orthorhombic Cs₂SnBr₂Cl₂I₂ in Fmmm by rVV10 (remark: doubtful: it includes the strain energy of another functional's geometry) => E_mix (ref. Cs₂SnBr₄I₂ and Cs₂SnCl₄I₂, both I4/mmm) 4.172 meV/atom